{"formula": "amorphous InGaZnO4 of low density (4.75 g/cm³)", "case": "Zn atom (bonded to 4 O; 3.70 Å from the defect) at an O vacancy (charge +2; the missing O was bonded to 1 In, 1 Ga and 1 Zn; nearest metals Ga at 2.1 Å, In at 2.5 Å, Zn at 2.5 Å, In at 3.3 Å and Ga at 3.4 Å)", "xc": "HSE06 on r2SCAN geometries", "remark": "such values missed their lab check; a learned potential made the glass", "electric quadrupole interaction constant C_Q(⁶⁷Zn) [MHz]": -17.7}